Calculated properties

Al4GaIn3N8 [Cm], Va_Al^× defect (site 3 of 4), 32-atom cell, chemical potentials of the pure elements by r2SCAN => defect formation enthalpy ΔH_f 8.95 eV
Sr4OCl6 [P63mc], Va_Cl^× defect (4-fold site), 44-atom cell, chemical potentials of the pure elements by LDA (remark: doubtful: it includes the strain energy of another functional's geometry) => defect formation enthalpy ΔH_f 5.48 eV
Al6PdGe2 [P31m], Va_Ge^× defect, 27-atom cell, chemical potentials of the pure elements by HSE06 (remark: doubtful: it includes the strain energy of another functional's geometry) => defect formation enthalpy ΔH_f 0.55 eV
AlZnPd4Zr2 [P-3m1], Zr_Al^× defect, 72-atom cell, chemical potentials of the pure elements by PBEsol (remark: doubtful) => defect formation enthalpy ΔH_f 1.32 eV
Al3VZr2 [R-3m], Va_V^× defect, 24-atom cell, chemical potentials of the pure elements by r2SCAN => defect formation enthalpy ΔH_f 1.83 eV
ZnLa2Ca [P4/mmm], La_Ca^× defect, 32-atom cell, chemical potentials of the pure elements by HSE06 (remark: doubtful: it includes the strain energy of another functional's geometry) => defect formation enthalpy ΔH_f 0.31 eV
HgCd6Se7 [R3m], Va_Se^× defect (site 4 of 7), 42-atom cell, chemical potentials of the pure elements by r2SCAN+SOC (remark: doubtful: it includes the strain energy of another functional's geometry) => defect formation enthalpy ΔH_f 3.07 eV
CaTcF6 [Fm-3m], neutral Tc vacancy, 32-atom cell, from the pure elements by r2SCAN => defect formation enthalpy ΔH_f 12.70 eV
Mg2Cd2Se3Te [Cm], neutral Cd vacancy (next to 2 Se and 2 Te), 32-atom cell, from the pure elements by MACE-MPA-0 (machine-learned potential) => defect formation enthalpy ΔH_f 1.66 eV
EuGe2-type BaSi2, Va_Ba^× defect, 27-atom simulation cell, Ba-rich chemical potentials by AM05 (remark: doubtful: it includes the strain energy of another functional's geometry) => defect formation enthalpy ΔH_f 2.86 eV
Ba5Ga5Sn [P-6m2], neutral Sn-on-Ga antisite (4-fold site), 33-atom cell, from the pure elements by r2SCAN => defect formation enthalpy ΔH_f -0.07 eV
MoAs2 [Cmc21], Va_As^× defect (4-fold site), 36-atom simulation cell, As-rich chemical potentials by LDA (remark: doubtful: it includes the strain energy of another functional's geometry) => defect formation enthalpy ΔH_f 3.26 eV
InBi2O4F [C2/m], Va_O^× defect (4-fold site), 24-atom cell, chemical potentials of the pure elements by r2SCAN => defect formation enthalpy ΔH_f 4.00 eV
La3Rh2PtSn3 [P31m], neutral Sn vacancy, 27-atom cell, from the pure elements by AM05 (remark: doubtful: it includes the strain energy of another functional's geometry) => defect formation enthalpy ΔH_f 2.53 eV
Pt2TaS2Se4 [P3m1], S_Se^× defect (site 2 of 4), 36-atom cell, chemical potentials of the pure elements by PET-MAD-S 1.6 (machine-learned potential) (remark: doubtful: it includes the strain energy of another functional's geometry) => defect formation enthalpy ΔH_f -0.35 eV
Au5Ta [P4/mmm], Va_Au^× defect (site 2 of 3), 24-atom simulation cell, Au-rich chemical potentials by PBEsol => defect formation enthalpy ΔH_f 0.82 eV
Sc4PSe2S [P2/m], Va_Sc^× defect (next to 2 P, 1 S and 3 Se), 32-atom cell, chemical potentials of the pure elements by PET-MAD-S 1.6 (machine-learned potential) => defect formation enthalpy ΔH_f 2.04 eV
Ba2Pt3PdGa4 [C222], neutral Pt-on-Ga antisite (site 2 of 3), 30-atom cell, from the pure elements by HSE06 (remark: doubtful: it includes the strain energy of another functional's geometry) => defect formation enthalpy ΔH_f 0.53 eV
TiSi3O8 [Pmmm], Va_Si^× defect (site 1 of 3), 36-atom cell, chemical potentials of the pure elements by TPSS (remark: doubtful: it includes the strain energy of another functional's geometry) => defect formation enthalpy ΔH_f 13.95 eV
β-Si3N4 [P63/m], Si_i^× defect, 28-atom simulation cell, N-rich chemical potentials by r2SCAN (remark: doubtful) => defect formation enthalpy ΔH_f 10.07 eV
SnGe11Si2 [Cm], Si_i^× defect, 42-atom cell, chemical potentials of the pure elements by PBEsol => defect formation enthalpy ΔH_f 2.83 eV
ZrSnS3Se [Cm], neutral Zr vacancy, 36-atom cell, from the pure elements by r2SCAN+D3(BJ) => defect formation enthalpy ΔH_f 7.32 eV
In3Ir5 [Cmmm], Va_Ir^× defect (site 1 of 3), 32-atom simulation cell, In-rich chemical potentials by HSE06 (remark: doubtful: it includes the strain energy of another functional's geometry) => defect formation enthalpy ΔH_f 0.88 eV
Zr3HfCN3 [Pm-3m], Va_N^× defect, 32-atom cell, chemical potentials of the pure elements by PBEsol => defect formation enthalpy ΔH_f 3.59 eV
V3GaC2 [P63/mmc], neutral Ga vacancy, 48-atom cell, from the pure elements by r2SCAN => defect formation enthalpy ΔH_f 2.31 eV
SrCaCu2P2 [P-3m1], neutral Ca-on-Cu antisite, 24-atom cell, from the pure elements by HSE06 (remark: doubtful: it includes the strain energy of another functional's geometry) => defect formation enthalpy ΔH_f 2.20 eV
Zn4S2SeTe [P3m1], Va_Zn^× defect (site 1 of 8), 48-atom cell, chemical potentials of the pure elements by rev-vdW-DF2 (remark: doubtful: it includes the strain energy of another functional's geometry) => defect formation enthalpy ΔH_f 1.71 eV
NpH3 [P-3m1], neutral N interstitial, 48-atom cell, H-rich by HSE06 (remark: doubtful: it includes the strain energy of another functional's geometry) => defect formation enthalpy ΔH_f -2.43 eV
In5As3Sb2 [C2/m], As_In^× defect (site 1 of 3), 30-atom cell, chemical potentials of the pure elements by MACE-MPA-0 (machine-learned potential) => defect formation enthalpy ΔH_f 0.37 eV
MgRh2Ga4 [P42/mnm], neutral Ga vacancy, 28-atom cell, from the pure elements by r2SCAN => defect formation enthalpy ΔH_f 1.41 eV
In2Pd9Y [P4/mmm], Pd_In^× defect, 24-atom cell, chemical potentials of the pure elements by PBEsol => defect formation enthalpy ΔH_f 2.02 eV
PtGeTe [Pca21], Te_Ge^× defect, 24-atom cell, chemical potentials of the pure elements by AM05 (remark: doubtful: it includes the strain energy of another functional's geometry) => defect formation enthalpy ΔH_f 1.15 eV